r²SCAN run on RhMg2Sr (space group Cmcm) finished: absorption cross section per unit volume of a small sphere in water from 400 to 700 nm = 23 μm²/μm³, absorption cross section per unit volume of a small sphere in water from 700 to 1350 nm = 6.9 μm²/μm³
r²SCAN run on BiPd6Sr2Sb (space group C2/m) finished: absorption cross section per unit volume of a small sphere in water from 400 to 700 nm = 20 μm²/μm³, absorption cross section per unit volume of a small sphere in water from 700 to 1350 nm = 7.0 μm²/μm³
r²SCAN run on AgMg2La (space group Cmcm) finished: absorption cross section per unit volume of a small sphere in water from 400 to 700 nm = 23 μm²/μm³, absorption cross section per unit volume of a small sphere in water from 700 to 1350 nm = 4.2 μm²/μm³
r²SCAN run on PdNiNb (space group Pmmn) finished: absorption cross section per unit volume of a small sphere in water from 400 to 700 nm = 9.6 μm²/μm³, absorption cross section per unit volume of a small sphere in water from 700 to 1350 nm = 4.6 μm²/μm³
r²SCAN run on In5Mg2 (space group C2/c) finished: absorption cross section per unit volume of a small sphere in water from 400 to 700 nm = 3.3 μm²/μm³, absorption cross section per unit volume of a small sphere in water from 700 to 1350 nm = 0.80 μm²/μm³
r²SCAN run on GaRh2Y2 (space group Immm) finished: absorption cross section per unit volume of a small sphere in water from 400 to 700 nm = 15 μm²/μm³, absorption cross section per unit volume of a small sphere in water from 700 to 1350 nm = 6.1 μm²/μm³
r²SCAN run on Zn2Ti5C3 (space group R-3m) finished: absorption cross section per unit volume of a small sphere in water from 400 to 700 nm = 14 μm²/μm³, absorption cross section per unit volume of a small sphere in water from 700 to 1350 nm = 7.8 μm²/μm³
r²SCAN run on GaBa2Si3 (space group Fmmm) finished: absorption cross section per unit volume of a small sphere in water from 400 to 700 nm = 15 μm²/μm³, absorption cross section per unit volume of a small sphere in water from 700 to 1350 nm = 13 μm²/μm³
r²SCAN run on Rh2HfSi2 (space group I4/mmm) finished: absorption cross section per unit volume of a small sphere in water from 400 to 700 nm = 19 μm²/μm³, absorption cross section per unit volume of a small sphere in water from 700 to 1350 nm = 4.7 μm²/μm³
r²SCAN run on ZnNi6Cr (space group P4/mmm) finished: absorption cross section per unit volume of a small sphere in water from 400 to 700 nm = 11 μm²/μm³, absorption cross section per unit volume of a small sphere in water from 700 to 1350 nm = 2.6 μm²/μm³
r2SCAN+rVV10 run on Bi4In5Mg2 (space group P2/m) finished: absorption cross section per unit volume of a small sphere in water from 400 to 700 nm = 7.6 μm²/μm³, absorption cross section per unit volume of a small sphere in water from 700 to 1350 nm = 2.3 μm²/μm³
r²SCAN run on Au6NiMg5 (space group Immm) finished: absorption cross section per unit volume of a small sphere in water from 400 to 700 nm = 12 μm²/μm³, absorption cross section per unit volume of a small sphere in water from 700 to 1350 nm = 2.9 μm²/μm³
r²SCAN run on GaAg3Y2 (space group Pmm2) finished: absorption cross section per unit volume of a small sphere in water from 400 to 700 nm = 28 μm²/μm³, absorption cross section per unit volume of a small sphere in water from 700 to 1350 nm = 5.8 μm²/μm³
r²SCAN run on ThNiIn (space group P-62m) finished: absorption cross section per unit volume of a small sphere in water from 400 to 700 nm = 13 μm²/μm³, absorption cross section per unit volume of a small sphere in water from 700 to 1350 nm = 4.0 μm²/μm³
r²SCAN run on Sn2CuPdBa (space group P4/nmm) finished: absorption cross section per unit volume of a small sphere in water from 400 to 700 nm = 30 μm²/μm³, absorption cross section per unit volume of a small sphere in water from 700 to 1350 nm = 5.8 μm²/μm³
r2SCAN+rVV10 run on La4AsSe3 (space group Pm-3m) finished: absorption cross section per unit volume of a small sphere in water from 400 to 700 nm = 16 μm²/μm³, absorption cross section per unit volume of a small sphere in water from 700 to 1350 nm = 27 μm²/μm³